[DFT-r2SCAN] Nb2Pt (I4/mcm), on the lattice of Nb2Co: phonon-limited in-plane resistivity ρab at 300 K = 55.17 uOhm cm, c-axis ρe-ph at 300 K = 51.05 uOhm cm, electron-phonon coupling strength λ = 0.789, electron mean free path λ (300 K) = 2.099 nm
[DFT-r2SCAN] BaSrZn2SiAl (P3m1): phonon-limited in-plane resistivity ρab at 300 K = 41.60 uOhm cm, c-axis ρe-ph at 300 K = 681.1 uOhm cm, electron-phonon coupling strength λ = 0.685, electron mean free path λ (300 K) = 4.706 nm
[DFT-r2SCAN] W4TaN5 (P-6m2) (remark: doubtful): phonon-limited in-plane resistivity ρab at 300 K = 75.25 uOhm cm, c-axis ρe-ph at 300 K = 94.05 uOhm cm, electron-phonon coupling strength λ = 2.665, electron mean free path λ (300 K) = 1.269 nm
[DFT-r2SCAN] Ti2AgCu (P4mm): phonon-limited in-plane resistivity ρab at 300 K = 17.69 uOhm cm, c-axis ρe-ph at 300 K = 31.05 uOhm cm, electron-phonon coupling strength λ = 0.285, electron mean free path λ (300 K) = 6.619 nm
[DFT-r2SCAN] Y3RuNi2 (P4/mmm): phonon-limited in-plane resistivity ρab at 300 K = 14.07 uOhm cm, c-axis ρe-ph at 300 K = 7.862 uOhm cm, electron-phonon coupling strength λ = 0.180, electron mean free path λ (300 K) = 13.00 nm
[DFT-r2SCAN] Nb3Mo5 (P4mm, No. 99): phonon-limited in-plane resistivity ρab at 300 K = 5.332 uOhm cm, c-axis ρe-ph at 300 K = 8.469 uOhm cm, electron-phonon coupling strength λ = 0.259, electron mean free path λ (300 K) = 15.97 nm
[DFT-r2SCAN] HfPtSi (P63mc, No. 186) (remark: doubtful): phonon-limited in-plane resistivity ρab at 300 K = 50.90 uOhm cm, c-axis ρe-ph at 300 K = 134.1 uOhm cm, electron-phonon coupling strength λ = 0.494, electron mean free path λ (300 K) = 25.01 nm
[DFT-PBEsol] Sc3Cu3SiGe2 (P-62m, No. 189) (remark: doubtful): phonon-limited in-plane resistivity ρab at 300 K = 47.77 uOhm cm, c-axis ρe-ph at 300 K = 19.80 uOhm cm, electron-phonon coupling strength λ = 0.110, electron mean free path λ (300 K) = 15.33 nm
[DFT-r2SCAN] Rh3IrAl4 (P4/mmm, No. 123): phonon-limited in-plane resistivity ρab at 300 K = 4.686 uOhm cm, c-axis ρe-ph at 300 K = 5.199 uOhm cm, electron-phonon coupling strength λ = 0.116, electron mean free path λ (300 K) = 63.41 nm
[DFT-PBEsol] face-centered cubic Al, -3.6% uniaxial strain along [111], other dimensions held: phonon-limited in-plane resistivity ρab at 300 K = 2.024 uOhm cm, c-axis ρe-ph at 300 K = 2.204 uOhm cm, electron-phonon coupling strength λ = 0.365, electron mean free path λ (300 K) = 26.18 nm [experiment: unstrained Al (Fm-3m): electron–phonon coupling constant 0.4 (approximate); unstrained Al (fcc, Fm-3m): resistivity 2.6 μΩ cm (273 K), resistivity 2.7 μΩ cm (bulk)]
[DFT-r2SCAN] PtPdAgAl (P4mm, No. 99): phonon-limited in-plane resistivity ρab at 300 K = 4.459 uOhm cm, c-axis ρe-ph at 300 K = 3.560 uOhm cm, electron-phonon coupling strength λ = 0.176, electron mean free path λ (300 K) = 29.76 nm
[DFT-r2SCAN] rock-salt ZrN (Fm-3m, No. 225), +2.4% uniaxial strain along [001]: phonon-limited in-plane resistivity ρab at 300 K = 14.51 uOhm cm, c-axis ρe-ph at 300 K = 19.89 uOhm cm, electron-phonon coupling strength λ = 0.909, electron mean free path λ (300 K) = 4.368 nm [experiment: unstrained ZrN (Fm-3m): electron–phonon coupling constant 0.67; unstrained ZrN (cubic (A1), Fm-3m): resistivity 13.6 μΩ cm]